Q: What does r²SCAN+rVV10 give for the (101) face of La4 N2 Se3 (C2/c, #15) (N termination above LaSe, from the bulk band edges)?
A: The ionization potential is 4.41 eV.

Q: What does DFT-HSE06 give for the (101) face of chalcopyrite silver gallium selenide (I-42d, #122) (Ag termination above Se, from the bulk band edges)?
A: The ionization potential is 5.77 eV.

Task: estimate the r²SCAN+rVV10 result for the (11-20) face of wurtzite indium arsenide (P6<sub>3</sub>mc, #186) (InAs termination above InAs, from the bulk band edges).
Answer: ionization potential 4.99 eV
Measurements on InAs (F-43m) find an ionisation energy of 5.3 eV (photoemission threshold).

Q: What does DFT-HSE06 give for the (001) face of alpha-strontium pyrophosphate (SrO<sub>2</sub> termination above P, from the bulk band edges)?
A: The ionization potential is 7.06 eV.

Task: estimate the r²SCAN+rVV10 result for the (001) face of Cl7 Nb3 Se5 (P2<sub>1</sub>/m, #11) (Se termination above Nb, 2 Cl, 2 Cl and Cl, from the bulk band edges).
Answer: ionization potential 6.13 eV

Task: estimate the DFT-HSE06 result for the (001) face of alpha-uranyl hydroxide (OH termination above O, from the bulk band edges).
Answer: ionization potential 8.19 eV

Task: estimate the DFT-r2SCAN result for the (010) surface of Sb2O3 (Pccn) (ending in O over Sb, from the bulk band edges).
Answer: ionization potential 6.10 eV

Q: What does DFT-r2SCAN give for the (0001) face of O2 Se1 Sm2 (P-3m1, #164) (O termination above Sm, from the bulk band edges) (remark: 4f levels left out)?
A: The ionization potential is 4.70 eV.

Q: What does DFT-HSE06 give for the (100) surface of KH (Fm-3m) (ending in KH over KH, from the bulk band edges)?
A: The ionization potential is 4.57 eV.

Task: estimate the r²SCAN+U result for the (110) surface of Sr3CaMn2O8 (P4mm) (ending in half a plane of O over Sr3CaMn2O4, from the bulk band edges).
Answer: ionization potential 5.89 eV

Q: What does r²SCAN+rVV10 give for the (110) surface of U(P2S6)2 (I41/a) (ending in half a plane of S over half a plane of S, S, P, P, S, S, S, U, S, S, S, P, P, S and 2 S, from the bulk band edges)?
A: The ionization potential is 6.10 eV.

Task: estimate the DFT-r2SCAN result for the (100) face of germanium-III (Ge termination above Ge, Ge and Ge, from the bulk band edges).
Answer: ionization potential 4.87 eV
Measurements on Ge (Fd-3m) find an ionisation energy of 4.8 eV (photoelectric threshold).